{"formula": "CrB-type NbB", "sg": "Cmcm", "case": "(010) surface", "xc": "r2SCAN+rVV10", "E_surf [J/m²]": 3.77}
{"formula": "SrCu2O4", "sg": "I41/a, #88", "case": "(103) slab", "xc": "r²SCAN", "remark": "may be polar", "E_surf [J/m²]": 1.25}